{"formula": "Co(CH2CHCH2)(CO)3/SiHCl3/H2 thermal ALD of CoSi (dosed in that order) on Co/Si-terminated CoSi(100)", "case": "doses: 10 Pa for 2 s then 100 Pa for 10 s then 100 Pa for 10 s, with 5 s purges", "xc": "a mean-field microkinetic model on optB88-vdW//rev-vdW-DF2 (worse than guessing on published processes)", "remark": "this model missed its lab check; growth from the precursor alone may be false; the model has no sink for the precursor's carbon, so any that stays limits growth; some by-products' volatility is assumed; unlimited, CVD-like growth from an endless supply of gas, off the film's composition, with solid C favoured", "net Co growth per cycle (300 °C) [atoms/nm²]": 30, "net Si growth per cycle (300 °C) [atoms/nm²]": 2.1, "net Co growth per cycle (400 °C) [atoms/nm²]": 740, "net Si growth per cycle (400 °C) [atoms/nm²]": 0.00}
{"formula": "elementary step CH2NC* → CHNC* + H* on the Ni-terminated (100) surface of δ-Ni2Si (axes b < a < c)", "xc": "rev-vdW-DF2", "remark": "this method missed its lab check", "activation barrier from the adsorbed reactant [eV]": 0.74}